the gas-phase reaction SiH2(NHtBu)2 + H2O → SiH2(NHtBu)(OH) + tBuNH2
functional: transition-state theory on r2SCAN-D4//PBE0-D3(BJ)
remark: not checked against measurements; the barrier from the reactants' complex may be much higher
log10 of the effective first-order rate constant in s⁻¹ for 100 Pa of coreactant at 200 °C: -4.9
log10 of the effective first-order rate constant in s⁻¹ for 100 Pa of coreactant at 300 °C: -3.7
log10 of the effective first-order rate constant in s⁻¹ for 100 Pa of coreactant at 400 °C: -2.9